r2SCAN meta-GGA predicts that an O atom (bonded to 1 In and 2 Ga; 3.11 Å from the defect) at interstitial H (charge -1; as a hydroxyl; nearest metals Ga at 2.6 Å, In at 2.7 Å, Ga at 2.8 Å, Ga at 3.1 Å and Ga at 3.2 Å) in amorphous oxide of In and Ga in the atomic ratio 1:5 (remark: not checked against measurements; a learned potential made the glass; metals trap two of the electrons, and in HSE06 such forms are almost never as stable as charge +1; includes a lasting rearrangement of the glass; without the cell's charged background, about 0.2 eV higher per unit of positive charge; with the core hole its sign may differ) has an initial-state ΔBE(O 1s) vs. the O mean in the defect-free film of -0.65 eV and an initial-state O 1s core-level shift (CLS) from the same atom's binding energy in the pristine structure of 0.01 eV.
HSE06 on r2SCAN geometries predicts that an O atom (bonded to 3 Ga; 2.48 Å from the defect) at interstitial H (charge +1; as a hydroxyl; nearest metals Zn at 2.4 Å, Ga at 2.5 Å, Ga at 2.5 Å, In at 2.7 Å and In at 2.8 Å) in amorphous indium gallium zinc oxide with an atomic ratio of In:Ga:Zn = 1:4:1 (remark: such values missed their lab check; a learned potential made the glass) has a ¹⁷O QCC (C_Q) of 4.82 MHz.
TASK on r2SCAN+rVV10 geometries gives the 2H polytype of MoSe2 (P63/mmc) with iodine replacing 6.25% of the selenium (2.0×10²¹ dopant atoms per cm³) (layered crystal in bulk form, neutral dopant superlattice, r2SCAN+rVV10 cell parameters of the undoped host, SOC excluded) (remark: not checked against measurements) a total magnetic moment per dopant of 0.53 μB, an I magnetic moment of 0.03 μB and a magnetic moment μNN on the neighbors of I of 0.61 μB.
PBEsol ΔSCF on r2SCAN+rVV10 geometries predicts that a C atom (bonded to 2 H, N and C; one of 2 alike) of intact adsorbed trimethyl(pyrrolidino)silane on adsorbate-free W (110) facet (areal coverage of 0.88 per square nanometer) (remark: not checked against measurements) has a core-level C 1s binding-energy shift (relative to C bonded to 2 H, N and C in gaseous SiMe3(NC4H8), after adding the adsorbate-free surface's work function) of -0.46 eV.